{"formula": "Fd-3m Si_(1−x)Ti_x with x = 1.56% (7.7×10²⁰ substitutional Ti atoms per cm³)", "case": "periodic array of neutral dopants, at the undoped r2SCAN lattice, no spin-orbit coupling", "xc": "r²SCAN", "remark": "not checked against measurements", "mean energy of the Ti d level in the valence band (above the valence band edge) [eV]": -0.53, "bottom of the Ti d level in the valence band (above the valence band edge) [eV]": -0.93, "top of the Ti d level in the valence band (above the valence band edge) [eV]": -0.29, "filling of the Ti d level in the valence band [%]": 100, "share on Ti of the Ti d level in the valence band [%]": 30}